* 4H-SiC [P63mc], Cl on C's site next to interstitial H, on the hexagonal site of C, net spin 0 μB at charge 0 and 1 μB at charge -1: r2SCAN + one-dimensional multiphonon theory with HSE06 coupling (remark: a lower electronic state was found; the carrier changes its orbital on the way; depends on the cell's size; such values missed their lab check badly, and real capture can be far faster) σn (direct multiphonon, 300 K, q = 0) 5.8e-17 cm²